formula & system & theory & remark & ¹⁷O quadrupole coupling C_Q (eQV_zz/h) [MHz] & quadrupolar asymmetry \\
\hline
amorphous InGaZnO4 & O atom (bonded to 1 Ga and 2 Zn; 3.42 Å from the defect) at interstitial H (charge -1; as H on metal; nearest metals Zn at 1.7 Å, Ga at 1.7 Å, Zn at 2.7 Å, Ga at 3.2 Å and Ga at 3.2 Å) & r2SCAN & such values missed their lab check; a learned potential made the glass; usually not the lowest form at this charge & 5.40 & 0.34 \\